HSE06 run on strontium ruthenium iridium oxide (SrRuIrO6) [P312], neutral H_i defect, 27-atom supercell, referenced to the pure elements (remark: doubtful: it includes the strain energy of another functional's geometry) finished: E_f = -1.2 eV
PBEsol run on monoclinic V6C5 [C2/m], neutral Va_C defect (site 3 of 3), carbon-rich, 33 atoms/cell finished: E_f = 1.4 eV
PET-OMat-S (machine-learned potential) run on Sc7Ge2Te2 [Imm2], neutral Te_Ge defect, 33-atom supercell, referenced to the pure elements finished: E_f = 0.0 eV
HSE06 run on In7P5As2 [P1], neutral v_In defect (site 5 of 7), 28-atom supercell, referenced to the pure elements (remark: doubtful: it includes the strain energy of another functional's geometry) finished: E_f = 4.9 eV